Within r2SCAN+SOC, monoclinic Bi8CdAg3S15 [Cm, monoclinic] (far configuration) (remark: doubtful: it includes the strain energy of another functional's geometry) is found to have a pair interaction energy E_int (negative values indicate attraction) of 0.146 eV.
triclinic Zn2Sn4Cd2O7N [P1, triclinic] (far configuration) was studied in rVV10 (remark: doubtful: the reference from which the result counts may be unsound), where its pair interaction energy E_int (negative values indicate attraction) equals 0.104 eV.
Ga13Pb2As12Sb3 [Cm] (far pair) was studied in DFT (PBEsol), where its pair interaction energy E_int (negative values indicate attraction) equals 0.210 eV.
Within r2SCAN meta-GGA, monoclinic W8Ge2GaSi13 [Cm, monoclinic] (intermediate pair) (remark: doubtful: the reference from which the result counts may be unsound) is found to have a pair interaction energy E_int (negative values indicate attraction) of 0.259 eV.
trigonal Pd8Te7Cl [P-3m1, trigonal] (far configuration) was studied in r2SCAN meta-GGA (remark: doubtful), where its pair interaction energy E_int (negative values indicate attraction) equals 0.172 eV.
monoclinic Ti6O11Cl [Cm, monoclinic] (far configuration) was studied in PBEsol+U (remark: doubtful: it includes the strain energy of another functional's geometry), where its pair interaction energy E_int (negative values indicate attraction) equals 1.227 eV.
Within HISS, Cu5SbAs2Se8 [P1] (middle pair) (remark: doubtful: it includes the strain energy of another functional's geometry) is found to have a pair interaction energy E_int (negative values indicate attraction) of -1.892 eV.
Within r2SCAN+SOC, trigonal Mo7CuN8 [P3m1, trigonal] (near pair) (remark: doubtful: it includes the strain energy of another functional's geometry) is found to have a pair interaction energy E_int (negative values indicate attraction) of -0.386 eV.